Computed values

rutile TiO2 with 1 Zr for Ti in 8 formula units, (110) film clamped to the lattice of RuO2, space group C2 by DFT (LDA) (remark: not checked against measurements; functionals give different space groups; for one orientation of the dopants) → calculated E$_{gap}$ 1.95 eV